DFT results

crystal & case & method & remark & core-level Ni 2p3/2 binding-energy shift (relative to the substrate's own line) [eV] \\
\hline
clean (010) face of orthorhombic NiSi (Pnma, shortest axis b) & surface Ni atom (bonded to 4 Si, and to C of the adsorbate; 0.3 Å above the adsorbate-free surface's top heavy atom) beside reacted Cr(CO)6 (split into C5CrO5 (on Ni and Si) and CO (on Ni)), areal coverage of 0.89 per square nanometer & PBEsol ΔSCF on r²SCAN+rVV10 geometries & its lab check passed, but had no case like this; the thin slab distorts; the surface is metastable, as it has a lower form; other products may be lower & -0.37 \\